Calculated properties

| compound | case | functional | electron affinity χ [eV] |
|---|---|---|---|
| BiCl3 | sheet | rSCAN | 4.22 |